Mg4ZnSe5 (Cmc21), temperature: 900, bands: hse06, carriers: holes, doping: 19; strained cells' levels (r²SCAN, without spin-orbit coupling); hole deformation potential 2.1 eV
Cu₂Al₂Te₃Se (C2); strained cells' levels (r²SCAN, without spin-orbit coupling); hole deformation potential 1.3 eV
Cu2InAlTeS3 (P1); strained cells' levels (r²SCAN, without spin-orbit coupling); hole deformation potential 1.3 eV
LaMg₂ZnP₃ (P6₃/mmc); strained cells' levels (r²SCAN, without spin-orbit coupling); hole deformation potential 3.0 eV
HgIn4P4S (R3m); strained cells' levels (r²SCAN, without spin-orbit coupling); hole deformation potential 2.1 eV
Mg₂ZnBN₃ (P6₃/mmc); strained cells' levels (r²SCAN, without spin-orbit coupling); hole deformation potential 2.5 eV
chalcopyrite copper gallium telluride; strained cells' levels (r²SCAN, without spin-orbit coupling); hole deformation potential 2.3 eV
Na₅SiAs₃ (P2₁/c); strained cells' levels (r²SCAN, without spin-orbit coupling); hole deformation potential 1.4 eV
Cu2InGaS4 (I-42m); strained cells' levels (r²SCAN, without spin-orbit coupling); hole deformation potential 1.5 eV
Sn₂SiSe₆ (C2/c); strained cells' levels (r²SCAN, without spin-orbit coupling); hole deformation potential 1.4 eV
Zn₂Ge₂AsP₃ (C2); strained cells' levels (r²SCAN, without spin-orbit coupling); hole deformation potential 1.6 eV
CuGa₅Te₈ (P4̄2m); strained cells' levels (r²SCAN, without spin-orbit coupling); hole deformation potential 1.9 eV
SiS (Cmc21); strained cells' levels (r²SCAN, without spin-orbit coupling); hole deformation potential 1.9 eV
Zn₄SeS₃ (R3m); strained cells' levels (r²SCAN, without spin-orbit coupling); hole deformation potential 3.1 eV
Ba₃BiBO₃ (P6₃/mmc), temperature: 900, bands: hse06, carriers: holes, doping: 19; strained cells' levels (r²SCAN, without spin-orbit coupling); hole deformation potential 1.9 eV
Bi4Te3S3 (R3m), temperature: 600, bands: hse06, carriers: holes, doping: 19; strained cells' levels (r²SCAN, without spin-orbit coupling); hole deformation potential 5.1 eV